Computed values

* antiperovskite Ca$_{3}$GeN: r²SCAN density 3.12 g/cm³, energy above competing phases -2 meV/atom, cohesive energy 3.85 eV/atom, states at Fermi level 0.59 per eV per atom
* Sc$_{2}$O$_{3}$ (R$\bar{3}$c, No. 167): r²SCAN density 3.92 g/cm³, energy above competing phases 37 meV/atom, cohesive energy 7.14 eV/atom; vs measured: Sc2O3 (Ia-3): cohesive energy = 7.07 eV per atom (heats of formation); Sc2O3 (cubic, Ia-3): density = 3.864 g/cm³ (298 K)
* CsPbI$_{3}$ (Cmcm, No. 63): r2SCAN+rVV10 density 5.33 g/cm³, energy above competing phases 14 meV/atom, cohesive energy 2.83 eV/atom
* Ta4FeSi (P4/mcc): r²SCAN density 13.99 g/cm³, energy above competing phases 43 meV/atom, cohesive energy 7.17 eV/atom, states at Fermi level 0.69 per eV per atom
* K$_{2}$ZrF$_{6}$ (C2/c, No. 15): r2SCAN+rVV10 density 3.73 g/cm³, energy above competing phases -24 meV/atom, cohesive energy 5.20 eV/atom; vs measured: density = 3.48 g/cm³ (monoclinic, 293 K)
* KSc$_{2}$F$_{7}$ (Cmmm, No. 65): r²SCAN density 3.12 g/cm³, energy above competing phases -23 meV/atom, cohesive energy 5.57 eV/atom
* K4CdP2 (R-3m): r2SCAN+rVV10 density 2.22 g/cm³, energy above competing phases -46 meV/atom, cohesive energy 2.19 eV/atom
* Cr3Si-type Mo$_{3}$Os: r²SCAN density 12.94 g/cm³, energy above competing phases 26 meV/atom, cohesive energy 6.24 eV/atom, states at Fermi level 0.91 per eV per atom; vs measured: density = 13.1 g/cm³ (approximate)
* K$_{2}$Zn(CO$_{3}$)$_{2}$ (R$\bar{3}$m, No. 166): r²SCAN density 3.31 g/cm³, energy above competing phases 11 meV/atom, cohesive energy 4.97 eV/atom
* hexagonal LiZnSb: r²SCAN density 5.31 g/cm³, energy above competing phases -45 meV/atom, cohesive energy 2.32 eV/atom; vs measured: density = 5.222 g/cm³ (GaGeLi type)
* HfNCl (Pmmn): r2SCAN+D4 density 6.46 g/cm³, energy above competing phases 28 meV/atom
* antiperovskite Lu3InN (Pm-3m): r²SCAN density 10.75 g/cm³, energy above competing phases -67 meV/atom, cohesive energy 5.18 eV/atom, states at Fermi level 0.37 per eV per atom
* ScOI (P4/nmm, No. 129): r2SCAN+D4 density 4.94 g/cm³, energy above competing phases 42 meV/atom
* calcite-type ScBO3 (R-3c): r²SCAN density 3.44 g/cm³, energy above competing phases -18 meV/atom, cohesive energy 7.02 eV/atom; vs measured: density = 3.45 g/cm³ (calcite type)
* L12 TiAl$_{3}$ (Pm$\bar{3}$m, No. 221): r²SCAN density 3.45 g/cm³, energy above competing phases 33 meV/atom, cohesive energy 4.27 eV/atom, states at Fermi level 0.55 per eV per atom; vs measured: TiAl3 (I4/mmm): density = 3.36 g/cm³